DFT results

| Compound | Space group | Method | Remark | Energy of mixing from Mn3Cu3Sn2 and Mn3Au3Sn2 in the Amm2 structure [meV/atom] |
|---|---|---|---|---|
| Mn3Cu2AuSn2 | Pm | MACE-MPA-0 (machine-learned potential) | doubtful: the cell and its end members may not have kept one structure | -5.134 |